Computed values

When the band of the Si-O stretch of O bonded to Hf and Si (one mode per cell) at the reacting site after the step O-H* + Hf(MeCp)2Me(OMe) → O-Hf(MeCp)2(OMe)* + CH4 on (101)-oriented alpha-cristobalite SiO2 with 4.9 Q3 Si-OH surface sites per nm² (A_cell = 1.6 nm²) is calculated with r2SCAN+rVV10 (remark: the product may have lower forms), the mean length of the stretching bonds is 1.596 Å, the Cartesian force constant between the bond's two atoms (along the bond) is 28.7 eV/Å² and the share of the named motion in the band is 50 %.

We ran r2SCAN+rVV10 on the band of the antisymmetric C-H stretch of CH3 bonded to Al and Rh (2 modes per cell) at the reacting site before the step Cl* + AlMe2* → AlMe2Cl (earlier: AlMe2Cl monomer dissociates at its bond to Cl) on bare Rh(111) surface (A_cell = 1.0 nm²) and found that its mean length of the stretching bonds is 1.098 Å and its Cartesian force constant between the bond's two atoms (along the bond) is 28.9 eV/Å².

We ran PBEsol on the band of the O-H stretch of hydrogen-bonded OH bonded to Si (11 modes per cell) at the reacting site before the step O-H* + HfCl4 → O-HfCl3* + HCl on fully OH-covered Si-face 4H-SiC(0001) surface (one OH on each surface Si) (A_cell = 1.0 nm²) (remark: an idealized termination) and found that its mean length of the stretching bonds is 0.986 Å.

When the band of the Hf-N stretch of NH2 bonded to Hf (the lower in wavenumber of 2 such; one mode per cell) at the reacting site before the step N-HfCl(NH2)2* + NH3 → N-Hf(NH2)3* + HCl (earlier: HfCl4 binds at N-H and loses Cl as HCl, then NH3 replaces the grafted group's Cl with NH2, releasing HCl (twice)) on β-Si3N4(0001) covered with NH2 (6.0 nm⁻²) and NH (6.0 nm⁻²) (A_cell = 1.5 nm²) is calculated with PBEsol, the mean length of the stretching bonds is 2.144 Å.

We ran PBEsol on the band of the C-C stretch of CH3 bonded to C (mixed with the N-C stretch of CH2 bonded to C and N; the lower in wavenumber of 2 such; one mode per cell) at the reacting site after the step O-H* + Hf(NEtMe)4 → O-Hf(NEtMe)3* + HNEtMe on Si(100)-(2×1):H,OH (one of each per dimer, OH at the same end of every dimer in a row) (A_cell = 1.2 nm²) (remark: the product may have lower forms) and found that its mean length of the stretching bonds is 1.523 Å.

When the band of the Hf-O stretch of O bonded to two Al and Hf (mixed with the Al-O stretch of O bonded to two Al and Hf; one mode per cell) at the reacting site after the step O-HfCl3* + H2O → O-HfCl2(OH)* + HCl (earlier: HfCl4 binds at O-H and loses Cl as HCl) on hydroxylated α-Al2O3(0001), with 15.3 bridging OH per nm² (1.4 nm² cell) is calculated with r2SCAN+rVV10 (remark: the product may have lower forms), the mean length of the stretching bonds is 1.979 Å, the Cartesian force constant between the bond's two atoms (along the bond) is 15.0 eV/Å² and the share of the named motion in the band is 50 %.

We ran rev-vdW-DF2 on the band of the C-H stretch of CH3 bonded to N (the 6th highest in wavenumber of 6 such; one mode per cell) at the reacting site after the step Hf(NMe2)4 → Hf(NMe2)3* + NMe2* on bare AlN(10-10) surface (A_cell = 0.9 nm²) (remark: the product may have lower forms) and found that its mean length of the stretching bonds is 1.148 Å.

We ran r2SCAN+rVV10 on the band of the C-H stretch of CH bonded to two C and two Mo (the lower in wavenumber of 2 such; one mode per cell) at the reacting site after the step aniline → NHPh* + H* (aniline dissociates at a bond to H) on bare Mo(110) surface (A_cell = 1.1 nm²) (remark: the product may have lower forms) and found that its mean length of the stretching bonds is 1.106 Å and its Cartesian force constant between the bond's two atoms (along the bond) is 27.1 eV/Å².